- WTiN2 (P-6m2, hexagonal): DFT (PBEsol) density of states within about 0.2 eV of the Fermi level 0.223 states/eV per atom, mean Fermi velocity 2.429 10⁵ m/s
- PdTiSi2 (Pmc2_1, orthorhombic): r2SCAN meta-GGA density of states within about 0.2 eV of the Fermi level 0.382 states/eV per atom
- hcp lanthanum (P6_3/mmc, hexagonal): revPBE+D3(BJ) density of states within about 0.2 eV of the Fermi level 1.648 states/eV per atom, mean Fermi velocity 3.978 10⁵ m/s
- HfVS4 (P2/m, monoclinic): r²SCAN+rVV10 density of states within about 0.2 eV of the Fermi level 0.341 states/eV per atom, spin polarisation near the Fermi level 88.08 %, largest spin moment on one atom 1.143 μB
- fluorite-type cobalt disilicide (Fm-3m, cubic), (111) surface, 18.6 Å film: DFT-LDA density of states within about 0.2 eV of the Fermi level 0.494 states/eV per atom
- Ag2NiSn (P4/nmm), (100) surface, 8.4 Å film: WC density of states within about 0.2 eV of the Fermi level 0.453 states/eV per atom
- NbWSi4 (Cmmm), (100) surface, 4.6 Å film: r2SCAN meta-GGA density of states within about 0.2 eV of the Fermi level 0.555 states/eV per atom
- 3R-Nb2CS2, 2D sheet, 2 layers: DFT-LDA density of states within about 0.2 eV of the Fermi level 0.302 states/eV per atom
- L12 Pt3Mn (Pm-3m, cubic), (111) surface, 6.8 Å film: r2SCAN meta-GGA density of states within about 0.2 eV of the Fermi level 0.829 states/eV per atom, spin polarisation near the Fermi level -15.33 %, largest spin moment on one atom 4.302 μB
- 4H-gold, (0001) surface, 16.8 Å film: PBEsol+SOC density of states within about 0.2 eV of the Fermi level 0.320 states/eV per atom
- rock-salt ScS (Fm-3m), (110) surface, 10.9 Å film: BLYP density of states within about 0.2 eV of the Fermi level 0.551 states/eV per atom
- AlRu3 (Immm, orthorhombic): optB88-vdW density of states within about 0.2 eV of the Fermi level 0.911 states/eV per atom, mean Fermi velocity 3.252 10⁵ m/s
- In3Lu (Pm-3m, cubic), (111) surface, 7.8 Å film: DFT (PBEsol) (remark: doubtful) density of states within about 0.2 eV of the Fermi level 0.562 states/eV per atom
- maslovite (BiPtTe), (001) surface, 13.5 Å film: optB88-vdW density of states within about 0.2 eV of the Fermi level 0.408 states/eV per atom
- fcc copper, (001) surface, 14.3 Å film: DFT (PBE) density of states within about 0.2 eV of the Fermi level 0.284 states/eV per atom
- VZrC2 (R-3m, rhombohedral), (11-20) surface, 4.7 Å film: DFT (PBEsol) density of states within about 0.2 eV of the Fermi level 0.523 states/eV per atom
- AlCuNi (I4mm, tetragonal), (100) surface, 7.3 Å film: DFT-LDA (remark: doubtful) density of states within about 0.2 eV of the Fermi level 0.585 states/eV per atom
- CuInTe2 (copper indium telluride) (C2/m, monoclinic): DFT (PBEsol) density of states within about 0.2 eV of the Fermi level 0.664 states/eV per atom, mean Fermi velocity 5.776 10⁵ m/s
- Al2CoRh (P4/mmm, tetragonal), (110) surface, 4.2 Å film: WC density of states within about 0.2 eV of the Fermi level 1.000 states/eV per atom, spin polarisation near the Fermi level -41.78 %, largest spin moment on one atom 0.781 μB
- TiMo (Cmmm): DFT (PBE) density of states within about 0.2 eV of the Fermi level 1.226 states/eV per atom, mean Fermi velocity 4.335 10⁵ m/s
- CuCoSi2 (Pmc2_1, orthorhombic): DFT-LDA density of states within about 0.2 eV of the Fermi level 0.319 states/eV per atom
- RuPt (Pmn21), (100) surface, 8.2 Å film: r2SCAN meta-GGA density of states within about 0.2 eV of the Fermi level 1.365 states/eV per atom
- SnInAu, film, in (110) orientation,, about 9 Å thick, with Bi for the outermost In: WC density of states within about 0.2 eV of the Fermi level 0.537 states/eV per atom
- Al (Fm-3m), (001) surface, 8.1 Å film: DFT (PBE) density of states within about 0.2 eV of the Fermi level 0.436 states/eV per atom